compound; space group; functional; volume [Å³/atom]
HfY₂N₃; Immm; DFT (r2SCAN); 13